Computed values

When the (100) surface of RuCo2 (C2/m) (9.0 Å film) is calculated with LDA, the work function is 4.88 eV.